First-principles data

HSEsol predicts that Zn₁₅PdSn₈O₃₂ in C2/m has a net moment of 0.00 μB per atom. r2SCAN gives (VO)2(SeO3)3 in P21/c a net moment of 0.00 μB per atom. r2SCAN gives TiNi3Al2 in P-3m1 a net moment of 0.00 μB per atom. r2SCAN gives Pt3Cd7 in I4/mmm a net moment of 0.00 μB per atom. r2SCAN gives Ni₃SnSb in P6̄m2 a net moment of 0.00 μB per atom. r2SCAN gives La₃Al₄ in Cmcm a net moment of 0.00 μB per atom. r2SCAN predicts that Y₂NiS in Cmcm has a net moment of 0.00 μB per atom. r2SCAN+rVV10 gives MgBr₂ in P3̄m1 a net moment of 0.00 μB per atom.